DFT results

formula; space group; system; theory; result
cubic ScCu5; F-43m; Ti substituting for Sc (Ti_Sc), 1 in every 4 substituted; AM05; density of states within about 0.4 eV of the Fermi level 0.531 states/eV per atom
orthorhombic Ca4NAsTe; Cmcm; S substituting for As (S_As), 1 in every 4 substituted; r2SCAN; substitution energy -0.27 eV
orthorhombic Zn2Cl3Br; Pmm2; Sb substituting for Zn (Sb_Zn) (next to 2 Br and 2 Cl), 1 in every 8 substituted; HISS; "computed widest gap near the Fermi level 2.385 eV; computed gap between filled and empty levels 2.385 eV; net spin moment of the cell 1 μB; largest spin moment on one atom 0.424 μB"
rhombohedral SrHfSb2; R-3m; -; r2SCAN; computed band gap 0.00 eV